HSE06 ΔSCF on r2SCAN+rVV10 geometries run on hydroxylated monoclinic HfO2 (-111) facet with 2.3 terminal OH and 2.3 μ-OH groups per nm², Si atom (bonded to 3 C and Cl) of intact adsorbed SiMe3Cl, coverage 0.76 per nm² (remark: not checked against measurements; at best metastable, as a reacted form is lower) finished: core-level Si 2p3/2 binding-energy shift (relative to Si bonded to 3 C and Cl in gaseous SiMe3Cl) = -0.13 eV
HSE06 ΔSCF on r2SCAN+rVV10 geometries run on amorphous SiO2 bearing 4.1 OH groups per square nanometer, Si atom (in a molecule with no bond to the surface; bonded to 4 O) of intact adsorbed Si(OEt)4, coverage 0.69 per nm² (remark: not checked against measurements; one small patch, and a learned potential made the glass; the surface is metastable, as it has a lower form) finished: core-level Si 2p3/2 binding-energy shift (relative to Si bonded to 4 O in gaseous Si(OEt)4) = 0.49 eV
HSE06 ΔSCF on r2SCAN+rVV10 geometries run on amorphous Al2O3 bearing 7.2 OH groups per square nanometer, Si atom (in CH3Cl2Si; bonded to C and 2 Cl, and to O of the surface) of reacted SiMeCl3 (split into CH3Cl2Si (on O) and Cl (with no bond to the surface)), coverage 0.90 per nm² (remark: not checked against measurements; one small patch, and a learned potential made the glass; the surface is metastable, as it has a lower form; other products may be lower) finished: core-level Si 2p3/2 binding-energy shift (relative to Si bonded to C and 3 Cl in gaseous SiMeCl3) = -1.54 eV